{"formula": "a free-standing (110) film of 6 cation layers cut from rutile (P42/mnm) TiO2", "case": "2×1 cell, bare, doped with 1 Si for Ti per 38 Å² cell, dopants in the outermost cation layer", "xc": "r2SCAN+rVV10", "remark": "not checked against measurements; the k-mesh can miss a band edge", "dopant-side surface ionization potential [eV]": 7.68, "ionization energy at the surface far from the dopants [eV]": 7.59, "χ (dopant-side surface) [eV]": 5.35, "electron affinity (EA) at the face farther from the dopants [eV]": 5.26, "computed energy band gap (counting any surface states) [eV]": 2.33}
{"formula": "substrate-free HfO2 film 6 cation layers thick, cut parallel to the (001) plane of the monoclinic P21/c crystal", "case": "2×1 cell, bare, doped with 1 Al for Hf and 1 F for O per 53 Å² cell, dopants in the middle layers", "xc": "r2SCAN+rVV10", "remark": "not checked against measurements; the k-mesh can miss a band edge", "mean IE of the two faces [eV]": 7.41, "χ (mean of both faces) [eV]": 3.23, "computed energy band gap (counting any surface states) [eV]": 4.18}
{"formula": "freestanding (110)-oriented rutile TiO2 (P42/mnm) film 6 cation layers thick", "case": "2×1 cell, bare, doped with 1 La for Ti and 1 F for O per 38 Å² cell, dopants in the second cation layer", "xc": "one-shot HSE06 on r2SCAN+rVV10 orbitals and geometries", "remark": "not checked against measurements; the k-mesh can miss a band edge", "dopant-side surface ionization potential [eV]": 8.67, "ionization energy at the surface far from the dopants [eV]": 8.23}
{"formula": "slab model of the orthorhombic Pca21 ZrO2 (010) surface (free-standing, 2 cation layers)", "case": "polar axis c, with 2 × (O replaced by 2 F) on each face per 27 Å² cell", "xc": "HSE06 on r2SCAN+rVV10 geometries", "remark": "this method missed its lab check; it may have no barrier to the lower form; only metastable; the k-mesh can miss a band edge", "bulk-referenced ionization potential (average of the two surfaces) [eV]": 10.82}
{"formula": "self-standing CeO2(111) film of 6 cationic layers derived from the bulk Fm-3m fluorite structure", "case": "1×2 cell, bare, doped with 2 Gd for Ce and 1 O vacancy per 102 Å² cell, dopants in the second cation layer", "xc": "r2SCAN+rVV10", "remark": "not checked against measurements; the k-mesh can miss a band edge; 4f levels left out", "dopant-side surface ionization potential [eV]": 6.20, "ionization energy at the surface far from the dopants [eV]": 6.63, "χ (dopant-side surface) [eV]": 4.22, "electron affinity (EA) at the face farther from the dopants [eV]": 4.65, "computed energy band gap (counting any surface states) [eV]": 1.98}
{"formula": "slab model of the orthorhombic Pca21 ZrO2 (100) surface (free-standing, 6 cation layers)", "case": "polar axis c, 1×2 cell, bare, doped with 2 Lu for Zr and 1 O vacancy per 51 Å² cell, dopants in the middle layers", "xc": "one-shot HSE06 on r2SCAN+rVV10 orbitals and geometries", "remark": "not checked against measurements; the doped film is only metastable; the k-mesh can miss a band edge; 4f levels left out", "ionization energy of the surface with the higher vacuum level [eV]": 8.35, "ionisation energy on the lower-vacuum-level side [eV]": 8.06, "higher-vacuum-level-side electron affinity [eV]": 3.40, "E_vac − E_CBM on the side where the vacuum level is lower [eV]": 3.11, "computed energy band gap (counting any surface states) [eV]": 4.95}
{"formula": "freestanding (110)-oriented rutile SnO2 (P42/mnm) film 4 cation layers thick", "case": "2×1 cell, with 1 × (O replaced by 2 F) on each face per 43 Å² cell", "xc": "one-shot HSE06 on r2SCAN+rVV10 orbitals and geometries", "remark": "this method missed its lab check; the k-mesh can miss a band edge", "bulk-referenced ionization potential (average of the two surfaces) [eV]": 9.99}
{"formula": "6-cation-layer free-standing (001) slab of C2/m θ-Al2O3", "case": "indexed on a 11.8 × 2.9 × 5.6 Å cell, bare", "xc": "HSE06 on r2SCAN+rVV10 geometries", "remark": "this method missed its lab check; the k-mesh can miss a band edge", "bulk-referenced ionization potential (average of the two surfaces) [eV]": 10.96}
{"formula": "slab model of the orthorhombic Pca21 HfO2 (011) surface (free-standing, 8 cation layers)", "case": "polar axis c, with 4 H2O taken up on each face and 1 × (H⁺ taken off on the positive face and H⁺ added on the negative face) per 37 Å² cell", "xc": "one-shot HSE06 on r2SCAN+rVV10 orbitals and geometries", "remark": "not checked against measurements; some molecules are loosely bound and turn easily; sensitive to the arrangement of H; the k-mesh can miss a band edge", "ionization energy (IE) at the face with negative polarization charge [eV]": 7.01, "χ (P⁺ surface) [eV]": 1.79, "EA (negative polar face) [eV]": 0.99}
{"formula": "self-standing CeO2(100) film of 6 cationic layers derived from the bulk Fm-3m fluorite structure", "case": "with 1 × (O replaced by 2 F) on each face per 29 Å² cell", "xc": "HSE06 on r2SCAN+rVV10 geometries", "remark": "not checked against measurements; the k-mesh can miss a band edge", "mean IE of the two faces [eV]": 8.68, "χ (mean of both faces) [eV]": 5.13, "computed energy band gap (counting any surface states) [eV]": 3.54}
{"formula": "10-cation-layer free-standing (11-20) slab of hexagonal wurtzite AlN (P63mc)", "case": "with 4 H2O taken up on each face per 27 Å² cell", "xc": "one-shot HSE06 on r2SCAN+rVV10 orbitals and geometries", "remark": "this method missed its lab check; some molecules are loosely bound and turn easily; sensitive to the arrangement of H; the k-mesh can miss a band edge", "bulk-referenced ionization potential (average of the two surfaces) [eV]": 6.54}
{"formula": "freestanding (100)-oriented rutile TiO2 (P42/mnm) film 6 cation layers thick", "case": "2×2 cell, with 1 × (3 O replaced by 2 N) on each face per 54 Å² cell", "xc": "r2SCAN+rVV10", "remark": "the same calculation in HSE06 missed its lab check; the k-mesh can miss a band edge", "bulk-based ionization potential (IP) of the surface with higher E_vac [eV]": 7.39, "ionisation potential from the bulk valence band maximum at the lower-vacuum-level face [eV]": 7.35}
{"formula": "slab model of the orthorhombic Pca21 Hf0.5Zr0.5O2 (001) surface (free-standing, 6 cation layers)", "case": "polar axis c, Hf and Zr in alternate planes, with 2 × (O added as a peroxide) on each face per 26 Å² cell, faces named by its polarization as cut", "xc": "one-shot HSE06 on r2SCAN+rVV10 orbitals and geometries", "remark": "not checked against measurements; the film left that phase as it relaxed, and what it became depends on the search; the k-mesh can miss a band edge", "ionisation potential at the positive polar surface [eV]": 8.50, "χ (P⁺ surface) [eV]": 3.79}
{"formula": "a free-standing (100) film of 6 cation layers cut from polar orthorhombic (Pca21) ZrO2", "case": "polar axis c, 1×2 cell, bare, doped with 2 Sm for Zr and 1 O vacancy per 51 Å² cell, dopants in the outermost cation layer", "xc": "r2SCAN+rVV10", "remark": "not checked against measurements; the doped film is only metastable; the k-mesh can miss a band edge; 4f levels left out", "dopant-side surface ionization potential [eV]": 6.18, "ionization energy at the surface far from the dopants [eV]": 7.58, "χ (dopant-side surface) [eV]": 2.16, "electron affinity (EA) at the face farther from the dopants [eV]": 3.57, "computed energy band gap (counting any surface states) [eV]": 4.01}
{"formula": "substrate-free HfO2 film 6 cation layers thick, cut parallel to the (-111) plane of the monoclinic P21/c crystal", "case": "bare, doped with 2 Y for Hf and 1 O vacancy per 44 Å² cell, dopants in the second cation layer", "xc": "one-shot HSE06 on r2SCAN+rVV10 orbitals and geometries", "remark": "not checked against measurements; includes a move of the O vacancy to the surface; the k-mesh can miss a band edge", "dopant-side surface ionization potential [eV]": 6.75, "ionization energy at the surface far from the dopants [eV]": 7.59, "χ (dopant-side surface) [eV]": 1.62, "electron affinity (EA) at the face farther from the dopants [eV]": 2.46, "computed energy band gap (counting any surface states) [eV]": 5.13}
{"formula": "a free-standing (001) film of 6 cation layers cut from monoclinic (P21/c) HfO2", "case": "2×1 cell, bare, doped with 1 La for Hf and 1 F for O per 53 Å² cell, dopants in the outermost cation layer", "xc": "one-shot HSE06 on r2SCAN+rVV10 orbitals and geometries", "remark": "not checked against measurements; the k-mesh can miss a band edge", "dopant-side surface ionization potential [eV]": 7.13, "ionization energy at the surface far from the dopants [eV]": 8.17, "χ (dopant-side surface) [eV]": 1.74, "electron affinity (EA) at the face farther from the dopants [eV]": 2.78, "computed energy band gap (counting any surface states) [eV]": 5.39}
{"formula": "substrate-free Hf0.5Zr0.5O2 film 6 cation layers thick, cut parallel to the (-111) plane of the monoclinic P21/c crystal", "case": "Hf and Zr in alternate planes, with 2 H2O taken up on each face, doped with 1 Ge for Hf per 44 Å² cell, dopants in the middle layers", "xc": "one-shot HSE06 on r2SCAN+rVV10 orbitals and geometries", "remark": "not checked against measurements; sensitive to the arrangement of H; the k-mesh can miss a band edge", "ionisation potential at the surface with the higher vacuum level before doping [eV]": 7.29, "ionisation potential at the surface with the lower vacuum level before doping [eV]": 7.23, "χ, face with the higher vacuum level pre-doping [eV]": 2.10, "electron affinity at the face with the lower vacuum level before doping [eV]": 2.05, "computed energy band gap (counting any surface states) [eV]": 5.19}
{"formula": "slab model of the orthorhombic Pca21 ZrO2 (111) surface (free-standing, 6 cation layers)", "case": "polar axis c, with 1 × (OH⁻ added on the positive face and H⁺ added on the negative face), doped with 1 Ge for Zr per 46 Å² cell, dopants in the outermost cation layer at the polarization's positive face", "xc": "one-shot HSE06 on r2SCAN+rVV10 orbitals and geometries", "remark": "not checked against measurements; sensitive to the arrangement of H; the k-mesh can miss a band edge", "ionisation potential at the positive polar surface [eV]": 7.21, "ionization energy (IE) at the face with negative polarization charge [eV]": 7.06, "χ (P⁺ surface) [eV]": 1.98, "EA (negative polar face) [eV]": 1.82, "computed energy band gap (counting any surface states) [eV]": 5.24}
{"formula": "freestanding (110)-oriented rutile GeO2 (P42/mnm) film 4 cation layers thick", "case": "2×1 cell, with 1 × (O replaced by 2 Cl) on each face per 36 Å² cell", "xc": "one-shot HSE06 on r2SCAN+rVV10 orbitals and geometries", "remark": "this method missed its lab check; the k-mesh can miss a band edge", "bulk-referenced ionization potential (average of the two surfaces) [eV]": 9.33}